DFT results

[PET-OMat-S (machine-learned potential)] Zn6S2SeTe3 (Cm), neutral tellurium-site vacancy (site 3 of 3), 36-atom simulation cell, with respect to the elemental phases: defect formation energy = 2.42 eV
[r²SCAN+SOC] NbTa5C6 (P-3m1), neutral niobium-site vacancy, 48-atom simulation cell, with respect to the elemental phases (remark: doubtful: it includes the strain energy of another functional's geometry): defect formation energy = 4.26 eV
[DFT (r2SCAN)] TaNi14Zn (P4/mmm), neutral Ta-on-Ni antisite (site 2 of 5), 32-atom cell, from the pure elements (remark: doubtful: it includes the strain energy of another functional's geometry): defect formation energy = -0.74 eV
[DFT (LDA)] B3N2P (C222), neutral antisite phosphorus on the boron sublattice (next to 3 N and 1 P), 24-atom simulation cell, with respect to the elemental phases (remark: doubtful: it includes the strain energy of another functional's geometry): defect formation energy = 3.36 eV